First-principles data

Compound  System  Functional  Remark  Length of the activated jump [Å]  Greatest start-to-end displacement of an atom of the glass matrix in the activated hop [Å]  Barrier height of that single hop above the higher of its two minima, at coarser numerical settings [eV]  Diffusion barrier of that individual hop from its more stable site, with coarser settings [eV]
La2Si2O7 in non-crystalline form  one N2 molecule, at one cell's bottleneck, in a ring of 2 La, 3 Si and 5 O atoms, centred 0.7 Å from the nearest atom of the undisturbed glass, closest contact N to O 2.47 Å  r2SCAN+rVV10  a learned potential made the glass; bonds of the glass change  5.3  0.3  1.65  2.29
Hf2Si2O5N2 in non-crystalline form  one N2 molecule, at one cell's bottleneck, in a ring of 4 Hf, 2 Si, 1 N and 5 O atoms, centred 1.08 Å from the nearest atom of the undisturbed glass, closest contact N to O 2.35 Å  r2SCAN+rVV10  a learned potential made the glass; bonds of the glass change; for the intact gas, which may also react with the glass; the barrier is only a lower bound for its path  2.3  1.8  0.07  3.82
MgSiO3 in non-crystalline form  one triplet O2 molecule, at one cell's bottleneck, in a ring of 2 Mg, 4 Si and 6 O atoms, centred 1.97 Å from the nearest atom of the undisturbed glass, closest contact O to O 2.25 Å  r2SCAN+rVV10  a learned potential made the glass; bonds of the glass change; the search can miss sites where the gas takes an electron or reacts; a lower path may be missing  3.8  0.5  0.45  1.55
LaAlO3 in non-crystalline form  one H2 molecule, at one cell's bottleneck, in a ring of 1 Al, 3 La and 4 O atoms, centred 1.83 Å from the nearest atom of the undisturbed glass, closest contact H to O 1.89 Å  r2SCAN+rVV10  a learned potential made the glass; for the intact gas, which may also react with the glass; a lower path may be missing  4.3  0.1  0.99  1.34
WO3 in non-crystalline form  one Ar atom, at the migration bottleneck of one glass model, centred 3.4 Å from the nearest atom before gas insertion, tightest contact 3.40 Å from guest Ar to host O  r2SCAN+rVV10  a learned potential made the glass; its cells are open ones, with large voids; one of the path's saddles is unconfirmed, so the barrier may be too low  5.9  0.0  0.03  0.07
GeSe2 in non-crystalline form  one N2 molecule, at one cell's bottleneck, in a ring of 10 Ge and 10 Se atoms, centred 2.47 Å from the nearest atom of the undisturbed glass, closest contact N to Se 2.96 Å  r2SCAN+rVV10  a learned potential made the glass; the top is approximate, as no saddle converged  6.4  0.3  0.58  0.65
As2Se3 in non-crystalline form  one HF molecule, at the migration bottleneck of one glass model, centred 2.19 Å from the nearest atom before gas insertion, tightest contact 2.60 Å from guest H to host Se  r2SCAN+rVV10  a learned potential made the glass; the gas only turns or shifts at the saddle; a lower path may be missing  0.5  0.4  0.01  0.09
amorphous Ta2O5  one Kr atom, at one cell's bottleneck, in a ring of 6 Ta and 6 O atoms, centred 1.66 Å from the nearest atom of the undisturbed glass, closest contact Kr to O 2.50 Å  r2SCAN+rVV10  a learned potential made the glass; bonds of the glass change; one of the path's saddles is unconfirmed, so the barrier may be too low  4.0  0.9  1.09  2.54
ZrSiO4 in non-crystalline form  one Ar atom, at one cell's bottleneck, in a ring of 3 Zr, 3 Si and 6 O atoms, centred 0.77 Å from the nearest atom of the undisturbed glass, closest contact Ar to O 2.54 Å  r2SCAN+rVV10  a learned potential made the glass; bonds of the glass change  6.0  0.7  2.88  3.02
HfAl2O5 in non-crystalline form  one Ne atom, at one cell's bottleneck, in a ring of 4 Al, 1 Hf and 5 O atoms, centred 1.87 Å from the nearest atom of the undisturbed glass, closest contact Ne to O 2.19 Å  r2SCAN+rVV10  a learned potential made the glass; the top is approximate, as no saddle converged  3.8  0.5  0.38  0.84
Sc2O3 in non-crystalline form  one Kr atom, at one cell's bottleneck, in a ring of 4 Sc and 4 O atoms, centred 1.62 Å from the nearest atom of the undisturbed glass, closest contact Kr to O 2.41 Å  r2SCAN+rVV10  a learned potential made the glass; bonds of the glass change; a lower path may be missing  3.5  1.0  2.26  2.62